Simulation summary

[r²SCAN] NbWO5 in C2/c, no. 15: mean Nb–neighbor distance (5 nearest neighbors) = 1.985 angstrom
[r²SCAN] calcium metaniobate in C2/m, no. 12 (remark: doubtful: the cells may differ in a second way, such as a distortion that only some of them made, so their differences needn't come from the stated change): mean Nb–neighbor distance (5 nearest neighbors) = 1.973 angstrom